{"compound": "C32H30Fe2N4O2", "space_group": "P-1", "method": "r2SCAN+rVV10 shifted to the HSE06 gap", "direct optical absorption onset E_onset at 1 μm⁻¹ [eV]": 4.00, "calculated blueshift of the absorption onset from the bandgap [eV]": 0.02, "direct optical absorption onset E_onset at 10 μm⁻¹ [eV]": 4.02, "coefficient of direct absorption for 589 nm light [per μm]": 0.00, "ideal solar cell efficiency η (thickness L = 0.5 μm, direct absorption) [%]": 0.0}
{"compound": "CaNiIn", "space_group": "Pnma", "method": "r²SCAN", "C_abs/V of a small sphere in water (400–700 nm) [μm²/μm³]": 22, "C_abs/V of a small sphere in water (700–1350 nm) [μm²/μm³]": 5.7}